Simulation summary

formula, system, theory, remark, result
amorphous In-Ga-Zn-O (In:Ga:Zn = 5:1:6), "Zn atom (bonded to 4 O; 3.26 Å from the defect) at an O vacancy (charge +2; the missing O was bonded to 2 In and 1 Ga; nearest metals In at 2.2 Å, Ga at 2.5 Å, Zn at 3.2 Å, Zn at 3.3 Å and In at 3.3 Å)", r2SCAN, "not checked against measurements; a learned potential made the glass; includes a lasting rearrangement of the glass; without the cell's charged background, about 0.2 eV higher per unit of positive charge; with the core hole its sign may differ", initial-state Zn 1s binding-energy shift (relative to its element's mean in the defect-free film) -0.03 eV; initial-state Zn 1s binding-energy shift (relative to the same atom without the defect) -0.02 eV
a-InGaZnO4, "Zn atom (neighbours O at 1.92, 1.94, 2.02 and 2.03 Å; nearest metal Ga at 3.06 Å; 2.67 Å from the defect) at interstitial H (charge +1; as a hydroxyl; nearest metals Zn at 2.5 Å, Zn at 2.5 Å, In at 2.6 Å, Zn at 2.7 Å and Ga at 3.1 Å)", r2SCAN, "not checked against measurements; a learned potential made the glass; includes a lasting rearrangement of the glass; without the cell's charged background, about 0.2 eV higher per unit of positive charge; with the core hole its sign may differ", initial-state Zn 1s binding-energy shift (relative to its element's mean in the defect-free film) -0.42 eV; initial-state Zn 1s binding-energy shift (relative to the same atom without the defect) -0.27 eV
amorphous gallium zinc oxide with an atomic Ga:Zn ratio of 1:2, "Zn atom (bonded to 3 O; to 4 O without the defect; 1.63 Å from the defect) at an O vacancy holding one H (charge -1; as H on metal; the missing O was bonded to 4 Zn; nearest metals Zn at 1.6 Å, Zn at 1.8 Å, Zn at 1.9 Å, Zn at 2.1 Å and Zn at 2.9 Å)", r2SCAN, "not checked against measurements; a learned potential made the glass; it may ionize in a larger cell; metals trap two of the electrons, and in HSE06 such forms are almost never as stable as charge +1; without the cell's charged background, about 0.2 eV higher per unit of positive charge; with the core hole its sign may differ", initial-state Zn 1s binding-energy shift (relative to its element's mean in the defect-free film) 0.32 eV; initial-state Zn 1s binding-energy shift (relative to the same atom without the defect) 0.46 eV
amorphous indium zinc oxide with an atomic In:Zn ratio of 1:3, "Zn atom (bonded to 3 O; to 4 O without the defect; 2.52 Å from the defect) at an O vacancy (charge +2; the missing O was bonded to 4 Zn; nearest metals Zn at 2.4 Å, Zn at 2.5 Å, Zn at 2.6 Å, Zn at 2.6 Å and Zn at 3.3 Å)", r2SCAN, "not checked against measurements; a learned potential made the glass; includes a lasting rearrangement of the glass; without the cell's charged background, about 0.2 eV higher per unit of positive charge; with the core hole its sign may differ", initial-state Zn 1s binding-energy shift (relative to its element's mean in the defect-free film) 0.53 eV; initial-state Zn 1s binding-energy shift (relative to the same atom without the defect) 0.67 eV
amorphous In-Zn oxide (In:Zn = 1:2), "Zn atom (bonded to 4 O; 3.47 Å from the defect) at interstitial H (charge -1; as a hydroxyl; nearest metals Zn at 2.5 Å, Zn at 2.5 Å, Zn at 2.7 Å, In at 2.9 Å and Zn at 3.1 Å)", r2SCAN, "not checked against measurements; a learned potential made the glass; it may ionize in a larger cell; metals trap two of the electrons, and in HSE06 such forms are almost never as stable as charge +1; includes a lasting rearrangement of the glass; without the cell's charged background, about 0.2 eV higher per unit of positive charge; with the core hole its sign may differ", initial-state Zn 1s binding-energy shift (relative to its element's mean in the defect-free film) -0.10 eV; initial-state Zn 1s binding-energy shift (relative to the same atom without the defect) -0.04 eV
amorphous In-Zn oxide (In:Zn = 1:1), "Zn atom (bonded to 4 O; 2.77 Å from the defect) at an O vacancy holding two H (charge 0; as two H on metals; the missing O was bonded to 3 In and 1 Zn; nearest metals Zn at 1.9 Å, In at 2.1 Å, In at 2.2 Å, In at 2.7 Å and Zn at 3.2 Å)", r2SCAN, not checked against measurements; a learned potential made the glass; with the core hole its sign may differ, initial-state Zn 1s binding-energy shift (relative to its element's mean in the defect-free film) -0.04 eV; initial-state Zn 1s binding-energy shift (relative to the same atom without the defect) 0.10 eV
amorphous In-Ga-Zn-O (In:Ga:Zn = 2:1:2), "Zn atom (bonded to 4 O; 3.14 Å from the defect) at an O vacancy holding one H (charge +1; as H on metal; the missing O was bonded to 2 In, 1 Ga and 1 Zn; nearest metals Zn at 1.9 Å, In at 2.2 Å, Ga at 2.4 Å, In at 2.6 Å and Zn at 3.1 Å)", r2SCAN, "not checked against measurements; a learned potential made the glass; without the cell's charged background, about 0.2 eV higher per unit of positive charge; with the core hole its sign may differ", initial-state Zn 1s binding-energy shift (relative to its element's mean in the defect-free film) 0.04 eV; initial-state Zn 1s binding-energy shift (relative to the same atom without the defect) 0.14 eV
amorphous In-Ga-Zn-O (In:Ga:Zn = 3:1:1), "Zn atom (bonded to 4 O; 3.24 Å from the defect) at an O vacancy holding one H (charge +1; as H on metal; the missing O was bonded to 1 In and 3 Zn; nearest metals In at 2.0 Å, Zn at 2.1 Å, Zn at 2.2 Å, Zn at 2.7 Å and Zn at 3.2 Å)", r2SCAN, "not checked against measurements; a learned potential made the glass; without the cell's charged background, about 0.2 eV higher per unit of positive charge; with the core hole its sign may differ", initial-state Zn 1s binding-energy shift (relative to its element's mean in the defect-free film) 0.10 eV; initial-state Zn 1s binding-energy shift (relative to the same atom without the defect) 0.13 eV
amorphous Ga-Zn oxide (Ga:Zn = 5:1), "Zn atom (bonded to 4 O; 2.85 Å from the defect) at an O vacancy (charge +2; the missing O was bonded to 3 Ga and 1 Zn; nearest metals Ga at 2.1 Å, Ga at 2.3 Å, Ga at 2.8 Å, Zn at 2.9 Å and Ga at 3.1 Å)", r2SCAN, "not checked against measurements; a learned potential made the glass; includes a lasting rearrangement of the glass; without the cell's charged background, about 0.2 eV higher per unit of positive charge; with the core hole its sign may differ", initial-state Zn 1s binding-energy shift (relative to its element's mean in the defect-free film) 0.24 eV; initial-state Zn 1s binding-energy shift (relative to the same atom without the defect) 0.07 eV
amorphous In-Ga-Zn-O (In:Ga:Zn = 1:1:4), "Zn atom (bonded to 4 O; 2.58 Å from the defect) at interstitial H (charge -1; as a hydroxyl; nearest metals Ga at 2.4 Å, Zn at 2.5 Å, Zn at 2.6 Å, Ga at 2.8 Å and Ga at 3.0 Å)", r2SCAN, "not checked against measurements; a learned potential made the glass; it may ionize in a larger cell; metals trap two of the electrons, and in HSE06 such forms are almost never as stable as charge +1; without the cell's charged background, about 0.2 eV higher per unit of positive charge; with the core hole its sign may differ", initial-state Zn 1s binding-energy shift (relative to its element's mean in the defect-free film) 0.25 eV; initial-state Zn 1s binding-energy shift (relative to the same atom without the defect) 0.10 eV
amorphous In-Ga-Zn-O (In:Ga:Zn = 2:1:1), "Zn atom (bonded to 4 O; 3.13 Å from the defect) at an O vacancy holding two H (charge +2; as one H on metal and a hydroxyl; the missing O was bonded to 2 Ga and 1 Zn; nearest metals Ga at 1.8 Å, Ga at 1.9 Å, Zn at 2.1 Å, Ga at 2.5 Å and Ga at 3.7 Å)", r2SCAN, "not checked against measurements; a learned potential made the glass; without the cell's charged background, about 0.2 eV higher per unit of positive charge; with the core hole its sign may differ", initial-state Zn 1s binding-energy shift (relative to its element's mean in the defect-free film) 0.02 eV; initial-state Zn 1s binding-energy shift (relative to the same atom without the defect) -0.06 eV
amorphous In-Ga-Zn oxide (In:Ga:Zn = 1:1:2), "Zn atom (neighbours O at 2.05, 2.06, 2.07, 2.10 and 2.31 Å; nearest metal Zn at 2.82 Å), defect-free, quenched sample 5", r2SCAN, not checked against measurements; a learned potential made the glass, initial-state Zn 1s binding-energy shift (relative to its element's mean in the defect-free film) 0.36 eV
amorphous In-Ga-Zn-O (In:Ga:Zn = 1:3:6), "Zn atom (with a share of the trapped electrons; neighbours O at 2.03, 2.03 and 2.05 Å; nearest metal Zn at 2.49 Å; 2.82 Å from the defect) at an O vacancy holding one H (charge -1; as H on metal; the missing O was bonded to 1 In and 2 Zn; nearest metals Zn at 1.8 Å, In at 2.1 Å, Zn at 2.8 Å, Zn at 2.8 Å and Zn at 3.0 Å)", r2SCAN, "not checked against measurements; a learned potential made the glass; it may ionize in a larger cell; metals trap two of the electrons, and in HSE06 such forms are almost never as stable as charge +1; without the cell's charged background, about 0.2 eV higher per unit of positive charge; with the core hole its sign may differ", initial-state Zn 1s binding-energy shift (relative to its element's mean in the defect-free film) 0.54 eV; initial-state Zn 1s binding-energy shift (relative to the same atom without the defect) 0.60 eV
amorphous gallium zinc oxide with an atomic Ga:Zn ratio of 1:5, "Zn atom (bonded to 4 O; 2.56 Å from the defect) at interstitial H (charge +1; as a hydroxyl; nearest metals Zn at 2.4 Å, Zn at 2.4 Å, Zn at 2.6 Å, Zn at 2.8 Å and Zn at 2.8 Å)", r2SCAN, "not checked against measurements; a learned potential made the glass; includes a lasting rearrangement of the glass; without the cell's charged background, about 0.2 eV higher per unit of positive charge; with the core hole its sign may differ", initial-state Zn 1s binding-energy shift (relative to its element's mean in the defect-free film) -0.05 eV; initial-state Zn 1s binding-energy shift (relative to the same atom without the defect) 0.18 eV
amorphous indium zinc oxide with an atomic In:Zn ratio of 1:5, "Zn atom (bonded to 4 O; 3.96 Å from the defect) at an O vacancy holding two H (charge +2; as one H on metal and a hydroxyl; the missing O was bonded to 1 In and 3 Zn; nearest metals Zn at 1.9 Å, Zn at 2.2 Å, In at 2.3 Å, Zn at 2.8 Å and Zn at 3.1 Å)", r2SCAN, "not checked against measurements; a learned potential made the glass; without the cell's charged background, about 0.2 eV higher per unit of positive charge; with the core hole its sign may differ", initial-state Zn 1s binding-energy shift (relative to its element's mean in the defect-free film) 0.10 eV; initial-state Zn 1s binding-energy shift (relative to the same atom without the defect) 0.22 eV
amorphous In-Ga-Zn oxide (In:Ga:Zn = 1:3:2), "Zn atom (neighbours O at 1.93, 2.04 and 2.08 Å; H at 1.58 Å; nearest metal Ga at 2.92 Å; 1.58 Å from the defect) at an O vacancy holding one H (charge -1; as H on metal; the missing O was bonded to 2 Ga and 1 Zn; nearest metals Zn at 1.9 Å, Ga at 2.0 Å, Ga at 2.7 Å, Ga at 3.2 Å and In at 3.4 Å)", r2SCAN, "not checked against measurements; a learned potential made the glass; metals trap two of the electrons, and in HSE06 such forms are almost never as stable as charge +1; without the cell's charged background, about 0.2 eV higher per unit of positive charge; with the core hole its sign may differ", initial-state Zn 1s binding-energy shift (relative to its element's mean in the defect-free film) 0.35 eV; initial-state Zn 1s binding-energy shift (relative to the same atom without the defect) 0.29 eV